{"formula": "LiCsCl2(100) surface", "sg": "P4/nmm", "case": "12.1 Å slab", "xc": "MS2", "ionization energy [eV]": 6.37}
{"formula": "Cd2PbSe3(010) surface", "sg": "C2/c", "case": "6.2 Å slab", "xc": "HSE06 hybrid DFT", "ionization energy [eV]": 4.90}
{"formula": "RhSbS(001) surface", "sg": "P213", "case": "6.0 Å slab", "xc": "GGA-PBEsol", "ionization energy [eV]": 4.82}
{"formula": "YLi3As2", "case": "film with its surfaces parallel to the (10-10) planes, ca. 11 Å thick, in the ordered crystal's own setting", "xc": "HSEsol", "ionization energy [eV]": 4.18}
{"formula": "MgPb3SnS5", "sg": "R3m", "case": "(11-20) surface, 8.1 Å film", "xc": "BLYP", "remark": "doubtful: the cells may differ in a second way, such as a distortion that only some of them made, so their differences needn't come from the stated change", "ionization energy [eV]": 4.29}
{"formula": "ZnNa2SiSe4(100) surface", "sg": "I-4", "case": "16.6 Å slab", "xc": "GGA-PBEsol", "ionization energy [eV]": 5.75}
{"formula": "BiPb2ScO6(010) surface", "sg": "P21/c", "case": "5.8 Å slab", "xc": "r2SCAN+rVV10", "ionization energy [eV]": 5.47}
{"formula": "AlGaSSe2(010) surface", "sg": "Cc", "case": "17.2 Å slab", "xc": "GGA-PBEsol", "ionization energy [eV]": 5.93}
{"formula": "AsS2", "sg": "C2", "case": "two-dimensional (2D) nanosheet, 2-layer", "xc": "r2SCAN+D3(BJ)-ATM", "remark": "doubtful: the cells may differ in a second way, such as a distortion that only some of them made, so their differences needn't come from the stated change", "ionization energy [eV]": 5.75}
{"formula": "Pb2K2Ge2O7(10-10) surface", "sg": "P-3", "case": "15.0 Å slab", "xc": "DFT-LDA", "ionization energy [eV]": 5.00}
{"formula": "AuBaSbSe3(010) surface", "sg": "P21/m", "case": "6.1 Å slab", "xc": "HISS+SOC", "remark": "doubtful: this k-mesh is coarse for a metal", "ionization energy [eV]": 5.35}
{"formula": "MnYCsBr6(11-20) surface", "sg": "P312", "case": "7.0 Å slab", "xc": "GGA-PBEsol", "ionization energy [eV]": 6.50}